{"compound": "La₄Se₃SAt₄", "space_group": "Cm", "method": "rVV10", "calculated electronic band gap [eV]": 2.02}
{"compound": "Cd₂Be₂Se₃Te", "space_group": "Pm", "method": "SG4", "remark": "doubtful", "mean clamped-ion dielectric constant": 8.009, "static refractive index n(0) averaged over directions": 2.830}
{"compound": "AlAgAuY", "space_group": "Imm2", "method": "TM", "calculated electronic band gap [eV]": 0.00}
{"compound": "Pd₂V", "space_group": "Immm", "system": "-2.4% uniaxial strain along [001]", "method": "PBEsol", "lowest optical phonon frequency at Γ (imaginary shown as negative) [1/cm]": 140.0}
{"compound": "YTaAs", "space_group": "I4/mmm", "method": "BEEF-vdW", "mean atomic volume [A^3/atom]": 20.6}
{"compound": "ZrSnNa₂Se₃S", "space_group": "Pm", "method": "AM05", "mixing enthalpy with respect to P2/m Na₂SnZrSe₄ and P2/m Na₂SnZrS₄ [meV/atom]": 2.111}
{"compound": "Cs2KMoBrF5", "space_group": "I4mm", "method": "PBEsol", "remark": "doubtful: two programs disagree under PBEsol", "maximum local spin moment [Bohr magnetons]": 1.875}
{"compound": "ZnSc₂GeO₆", "space_group": "R3", "system": "+5.4% shear strain between [11-20] and [1-100]", "method": "r2SCAN", "⟨dNN⟩ [Å]": 1.941, "minimum first-shell distance around Sc [Å]": 2.039, "longest Sc bond length in the first coordination shell [Å]": 2.194}
{"compound": "PbGe₃Si₂N₈", "space_group": "R3m", "method": "AK13", "remark": "doubtful", "harmonic mean of the directional hole effective masses [m0]": 2.432}
{"compound": "NiPtCl6", "space_group": "R-3", "method": "PBEsol", "formation energy from the elements [eV/atom]": -0.51}
{"compound": "In₂GaAsBi₂", "space_group": "Imm2", "method": "PET-MAD-S 1.6 (machine-learned potential)", "Voigt–Reuss–Hill shear modulus [GPa]": 21.43, "modulus of elasticity (Hill average) [GPa]": 54.79, "νH": 0.279, "aggregate compressional wave velocity VP [km s⁻¹]": 3.223, "transverse sound velocity vt of the polycrystalline aggregate [km s⁻¹]": 1.786, "Debye temperature derived from elastic moduli [K]": 185.3}
{"compound": "CuNa₂SbS₄", "space_group": "I4̄2m", "method": "HSE06", "mean atomic volume [A^3/atom]": 24.7}